First-principles data

compound & space group & case & theory & result \\
\hline
PuNi3-type YIr3 & - & (0001) slab, top layer half a plane of Ir, then Y & r2SCAN & half the trace of the surface stress tensor (tensile positive) 3.0 N/m \\
BaHfN2 & P4/nmm & (100) surface, ending in BaHfN2 over BaHfN2 & r2SCAN & Ba surface-atom displacement along the outward normal, referenced to the slab center -0.06 Å; Hf surface-atom displacement along the outward normal, referenced to the slab center -0.12 Å \\
tetragonal YSF & - & F vacancy (VF), in the growth that favours it most & r2SCAN with HSE06 band edges & formation energy in the +1 charge state with the Fermi level at the valence band maximum -1.47 eV; formation energy in the 0 charge state with the Fermi level at the valence band maximum 0.80 eV \\
Sc4Sb3Te & #65 & neutral Sb vacancy (VSb), site 4e at 0.25 0.25 0, Sb-rich & r2SCAN+rVV10 & formation energy E_f 3.61 eV \\